DFT results

formula	symmetry	theory	E_form [eV per atom]
zirconium titanium niobium silicide (ZrTiNb4Si12)	P2, monoclinic	PET-MAD-S 1.6 (machine-learned potential)	-0.52
In7P4As3	Cm, monoclinic	PBEsol+D3(BJ)	-0.13